Simulation summary

the aqueous equilibrium [Fe(C6H5N3)(H2O)5]³⁺ + C6H5N3 ⇌ [Fe(C6H5N3)2(H2O)4]³⁺ + H2O, ligand, in any protonation state: benzotriazole | ωB97M-V/SMD//B3LYP-D4 with 12 explicit outer waters (remark: this method missed its lab check; the method's mean absolute error on like measurements is 2.5 log units) | log10 of the binding constant at 25 °C 1.4 | standard Gibbs energy of reaction at 25 °C -8.1 kJ/mol
amorphous HfO2 on monolayer WSe2, Hf atom (bonded to 7 O at 2.05 to 2.50 Å and 1 Cl at 2.38 Å; bonded to the added Cl; 2.8 Å into the amorphous HfO2 from the interface) at an O dangling bond (backed by one Hf) with Cl in place of the O (charge 0; 1.2 Å into the amorphous HfO2 from the interface) in a stack | HSE06 on HSE06+D3(BJ) geometries (remark: one small model of the interface) | intrinsic-atomic-orbital (IAO) charge of Hf (ground state) 1.48 e
polar orthorhombic (Pca21) Hf0.5Zr0.5O2 with Sr on 3.12% of the cation sites and compensating vacancies on 1.56% of the O sites, (001) film at -2% biaxial strain, one quasi-random Zr16Hf15SrO63 cell, uniform polarization reversal with the polar and spacer layers swapping roles | DFT-LDA (remark: not checked against measurements) | switching barrier 57.1 meV per formula unit | energy of the reversed state relative to the start, with the dopants left in place 28.0 meV per formula unit | spontaneous polarization (half the charge switched along c) 56.7 μC/cm²
gas-phase ligand exchange Ir(EtCp)(CO)2 + AlCl3 → IrCl(CO)2 + Al(EtCp)Cl2 | ωB97X-D3(BJ) | transition-state entropy at 298 K and 1 bar (relative to the separated reactants, singlet path, step 2 of 2) -195.5 J/(mol K) | zero-point contribution to the transition-state enthalpy (relative to the separated reactants, singlet path, step 2 of 2) 0.6 kJ/mol
CCHC* → CHC* + C* on O/Rh(211) (O precoverage = 19.7 nm⁻²), 1.07 nm² cell | rev-vdW-DF2 (remark: the surface itself rearranges; may include a further rebuilding of the surface) | C-C distance in the transition state (breaking bond) 2.37 Å | magnitude of the transition state's imaginary frequency (rigid slab) 189 cm-1 | net Bader charge on the adsorbate in the transition state -0.31 e | zero-point correction to the forward barrier -0.11 eV
amorphous In-Zn oxide (In:Zn = 2:1), O atom (bonded to 2 In and 1 Zn at 1.89 to 2.16 Å), defect-free, quenched sample 4 | HSE06 on r²SCAN geometries (remark: such values missed their lab check; a learned potential made the glass) | quadrupole coupling C_Q of ¹⁷O 3.60 MHz
monoclinic HfO2(001) after fluorination, with 7.6 F atoms/nm² in bridge sites, surface Hf atom (bonded to 4 O and 2 F, and to F of the adsorbate; 1.0 Å below the adsorbate-free surface's top heavy atom) beside intact adsorbed MoF6, coverage 0.95 per nm² | r²SCAN ΔSCF on r²SCAN+rVV10 geometries (remark: its lab check passed, but had no case like this; one of several forms of this termination; the surface is metastable, as it has a lower form; partly dissociated, with a bond stretched by over 18%; at best metastable, as a reacted form is lower; less sure for a transition metal in a compound) | core-level Hf 4f7/2 binding-energy shift (relative to the substrate's own line) 0.92 eV | initial-state part of the Hf 4f7/2 shift (relative to the substrate's own line) 0.66 eV | final-state (screening) part of the Hf 4f7/2 shift (relative to the substrate's own line) 0.26 eV
α-PbO2-type TiO2 with 1 Zn and 2 Sb both substituting for Ti per 16 formula units, lowest arrangement found, stress-free, space group C2 | r²SCAN+rVV10 (remark: not checked against measurements; the α-PbO2-type cell's phonons weren't tested) | mean bond length of Ti 1.942 Å | effective coordination number of Ti 5.5 | mean bond length of Zn 2.056 Å | effective coordination number of Zn 5.6 | mean bond length of Sb 1.977 Å | effective coordination number of Sb 6
gaseous Mo(MeCp)(CO), name: carbonyl(methylcyclopentadienyl)molybdenum | binary-encounter-Bethe (BEB) theory on G0W0 levels//ωB97X-D3(BJ) (remark: not checked against measurements; a ground state's spin is unsure) | total electron-impact ionization cross section at 8 eV 0.845 Å² | total electron-impact ionization cross section at 10 eV 2.31 Å² | total electron-impact ionization cross section at 12 eV 3.98 Å² | total electron-impact ionization cross section at 15 eV 6.92 Å² | total electron-impact ionization cross section at 20 eV 12.3 Å² | total electron-impact ionization cross section at 30 eV 19.6 Å²
amorphous InGaZnO_x (In/Ga/Zn molar ratio 1/3/2), Zn atom (bonded to 4 O and 1 H; to 4 O without the defect; 1.97 Å from the defect) at an O vacancy holding one H (charge +1; as H on metal; the missing O was bonded to 2 Ga and 1 Zn; nearest metals Ga at 1.8 Å, Zn at 2.0 Å, Ga at 2.8 Å, Zn at 3.3 Å and Ga at 3.5 Å) | HSE06 on r²SCAN geometries (remark: such values missed their lab check; a learned potential made the glass; includes a lasting rearrangement of the glass; the sign means little, as η is near 1) | quadrupole coupling C_Q of ⁶⁷Zn -27.4 MHz
bare Al(111) surface, ordered monolayer of the thiol C4H10S (R-SH → RS* + ½ H2, R = butyl), 4.84 molecules per nm², 1 per cell | r²SCAN+rVV10 on rev-vdW-DF2 geometries (remark: this kind of calculation missed its lab check; such changes were mostly too negative; a thicker slab binds a little more weakly) | change in work function on coating -1.05 eV
Sc replacing one Ni atom at a depth of 0.7 Å in Ni-terminated δ-Ni2Si(100), axes b < a < c, Sc relaxes off the site | BEEF-vdW on rescaled rev-vdW-DF2 geometries (remark: the same calculation in rev-vdW-DF2 missed its lab check on pure metals; run without spin, though it may be magnetic; reference state: a whole plane shifted sideways, so it may depend on the slab's size) | segregation energy (from the like site 3.8 Å deep, negative if this site is favored) -0.93 eV
amorphous InGaZnO_x (In/Ga/Zn molar ratio 3/1/1), Ga atom (neighbours O at 1.85, 1.85 and 2.03 Å; nearest metal In at 3.17 Å; 3.23 Å from the defect) with the most spin in its sphere at an O vacancy holding one H (charge 0; as H on metal; the missing O was bonded to 2 In and 2 Zn; nearest metals Zn at 1.8 Å, In at 2.1 Å, Zn at 2.5 Å, In at 2.5 Å and Zn at 3.7 Å) | r²SCAN (remark: not checked against measurements; a learned potential made the glass; it may ionize in a larger cell; this method's Ga and In couplings were 30 to 70% too small in two measured radicals; the isotropic part lacks core polarization; this form is never the stable one in HSE06) | isotropic ⁶⁹Ga hyperfine coupling 3606 MHz | principal ⁶⁹Ga hyperfine value (smallest in size) 3531 MHz | principal ⁶⁹Ga hyperfine value (middle in size) 3532 MHz | principal ⁶⁹Ga hyperfine value (largest in size) 3754 MHz
film of SiO2 on (110) Si0.75Ge0.25 fully strained to Si, Si atom (bonded to 3 O at 1.62 to 1.64 Å and 1 Si at 2.41 Å; 1.2 Å from the defect's centre; 4.0 Å into the amorphous SiO2 from the interface) at an O vacancy (charge 0; 3.4 Å into the amorphous SiO2 from the interface) in a stack | HSE06 ΔSCF (remark: atoms' shifts narrowly missed their lab check; one small model of the interface; the frozen core made Si's shifts 12% too large in test molecules) | core-level Si 2p binding-energy shift (relative to the same atom without the defect) -0.63 eV
initially clean InP(110) after adsorption of 1.4 Cl atoms per nm², reaction 1/2 Cl2(g) → Cl(surface), 1.47 nm² cell | RPBE//r²SCAN+rVV10 (remark: r2SCAN+rVV10 missed its lab check on metals; a rebuilt layer, which a real surface needn't reach) | mean reaction energy (from zero up to this coverage) -1.45 eV
germanium (Ge), I on a lattice site (I_Ge), charge +1, no free-carrier scattering | PBEsol (partly with r²SCAN force constants) + T-matrix and Boltzmann transport (remark: the same calculation in r2SCAN missed its lab check on dopants that give free carriers; rough, as its electronic state depends on the k-points; the host's gap nearly or wholly closes in this functional; the force constants are rough) | lattice thermal conductivity at 300 K (1e17 defects/cm³) 49.7 W/(m K) | lattice thermal conductivity at 300 K (1e18 defects/cm³) 48.3 W/(m K) | lattice thermal conductivity at 300 K (1e19 defects/cm³) 40.3 W/(m K) | lattice thermal conductivity at 300 K (1e20 defects/cm³) 22.6 W/(m K)
gallium nitride (GaN), defect pair of substitutional B on the Ga site and substitutional B on the Ga site (B_Ga–B_Ga), charge +1, C1 symmetry, local vibrational mode: the 2nd highest of 13 found about its light atoms | r²SCAN (remark: further local modes may be missing) | isotope shift of the harmonic wavenumber (¹⁰B in place of ¹¹B at both of the defect's B) 31.1 cm-1
dissociation of adsorbed N2H4 into 2 adsorbed NH2 on Ru(10-15) at a Cp precoverage of 1.8 nm⁻², 1.69 nm² cell | harmonic transition-state theory on RPBE//rev-vdW-DF2 | log10 of the forward rate constant in s⁻¹ (200 °C) 12.0 | log10 of the forward rate constant in s⁻¹ (300 °C) 12.2 | log10 of the forward rate constant in s⁻¹ (400 °C) 12.4 | log10 of the backward rate constant in s⁻¹ (300 °C, per site at unit coverages) -11.3
MnCl2(10-14), top Mn atom (originally bonded to 5 Cl) carrying 2 CH3COO (the surface has 2 Cl fewer), 1.58 nm² cell | r²SCAN+rVV10 | Bader charge of the Mn atom 1.46 e | total Bader charge of the ligands -1.54 e | outward displacement of the Mn atom 0.05 Å | length of the Mn atom's shortest bond to the surface 2.37 Å | number of the Mn atom's remaining bonds to the surface 3
monoclinic ZrO2 [P21/c], Si on Zr's site next to a vacancy of Zr, charge -4, C1 symmetry, local vibrational mode: the highest of 3, mainly a stretch of O-Si | RPBE at r²SCAN's lattice (remark: its lab check passed, but had no case like this) | harmonic wavenumber 1052 cm-1
solid Ag(C8H23Si3)(C11H20N2) (C8H23Si3 has SMILES CC[Si-]([Si](C)(C)C)[Si](C)(C)C, C11H20N2 has SMILES CC(C)(C)n1[c-][n+](C(C)(C)C)cc1), molecular crystal, space group P-1, 2 formula units per primitive cell | r²SCAN-D4//rev-vdW-DF2 (remark: the same calculation in rev-vdW-DF2 missed its lab check on differences between like compounds; melting and decomposition are ignored; this method overstates metal-organics' vapor pressures, on average over tenfold; a very soft mode may overstate the entropy and pressure) | log10 of the vapor pressure in Pa (150 °C) 2.7 | log10 of the vapor pressure in Pa (200 °C) 4.4 | log10 of the vapor pressure in Pa (250 °C) 5.8
Sb replacing Si at the bilayer graphene/C54 TiSi2(001) coincidence interface, one solute atom per 0.59 nm², matched at 1:4 surface cells, rotated by 0.1°, graphene strained by -2.8% and -3.4%, with a the shortest axis and c the longest | RPBE+D4 (remark: the same calculation in r2SCAN missed its lab check; an idealized interface, with no sites tried inside the graphene; the fracture surfaces are metastable) | Rice-Wang change in the work of separation per solute atom (negative if embrittling) (solute on the graphene fracture surface) 4.55 eV
a-InGaO (In:Ga = 3:1), O atom (bonded to 3 In; 2.69 Å from the defect) at interstitial H (charge -1; as H on metal; nearest metals In at 1.7 Å, In at 2.0 Å, In at 3.0 Å, In at 3.3 Å and In at 3.4 Å) | r²SCAN (remark: not checked against measurements; a learned potential made the glass; usually not the lowest form at this charge; without the cell's charged background, about 0.2 eV higher per unit of positive charge; with the core hole its sign may differ) | initial-state O 1s binding-energy shift (relative to its element's mean in the defect-free film) -0.42 eV | initial-state O 1s binding-energy shift (relative to the same atom without the defect) -0.36 eV
ScAl7N8 [Cm], Pt on Al's site, an ordered alloy, on the 2a site with 4 N neighbours at a mean 1.91 Å | G0W0@r²SCAN + r²SCAN relaxation energies (remark: spin-orbit coupling matters here, and is left out; less sure for a partly filled d or f shell; an unsure finite-size correction; the host's gap may be too narrow; not converged with the cell's size; not checked against measurements) | transition level above valence band (-2/-3) 4.32 eV